Compound  Case  Functional  Remark  Lowest removal energy found among the sites, with any ligands supplied by the surface [eV]
H-capped Si(100)-(2×1) dimer surface, one H per dimer atom, after Br substitution of 3.4 H per square nanometre  removal of one surface atom as SiBr2(g), 1.18 nm² surface cell  rev-vdW-DF2//r2SCAN+rVV10  not checked against measurements; an upper bound  5.43